Simulation summary

Formula, System, Functional, Remark, Adsorption energy (negative if bound) [eV]
Hf(NMe2)4 adsorbed on amorphous HfO2 with 6.7 F per nm², "molecular adsorbate, areal density 0.84 nm⁻²", RPA+rSE@PBEsol//r2SCAN+rVV10, "not checked against measurements; one small patch, and a learned potential made the glass; the surface is metastable, as it has a lower form", -3.00
"WCl5 on θ = 0.25 ML O (hcp hollows, 2×2) on Ru(0001)", "molecular adsorbate, areal density 0.99 nm⁻²", r2SCAN+rVV10, not checked against measurements, -3.75